1. Al5AsInSb5 (P3m1), at 3 GPa: MS1 atomic volume 28.2 A^3/atom
2. AgNi4 (C2/m): GGA-PBEsol magnetization M 0.47 μB per atom
3. BeHgPb2As4 (I-42m), on the lattice of BeHgSn2As4: HSEsol density of electronic states g(E) within roughly 0.2 eV on either side of the Fermi level 0.041 states/eV per atom
4. CSi11 (P-4m2): TPSS (remark: doubtful: it includes the strain energy of another functional's geometry) heat of formation 0.13 eV atom⁻¹
5. Ga4GeSb2Se (I-42m): GGA-PBEsol (remark: without LO-TO splitting) maximum zone-center phonon frequency (no LO-TO splitting) 258 cm-1
6. CdSnTe4Zn2 (C2/m), +1% equibiaxial strain in (010): BLYP density of electronic states g(E) within roughly 0.2 eV on either side of the Fermi level 0.162 states/eV per atom
7. Fe2PtPd (P4/mmm), +2.4% biaxial strain in the (001) plane: r2SCAN meta-GGA atomic volume 14.1 A^3/atom
8. L12-ordered Fe3Pt, +3% biaxial strain parallel to (111), zero out-of-plane strain: HSE06 hybrid DFT density of electronic states g(E) within roughly 0.2 eV on either side of the Fermi level 0.274 states/eV per atom, spin polarisation of the electronic states near the Fermi level -34.05 %, largest single-site spin moment (m_max) 3.322 μB; vs experiment: unstrained Fe3Pt (Cu3Au type, Pm-3m): ordered moment = 2.7 μB (for Fe, 4.2 K, atomically ordered)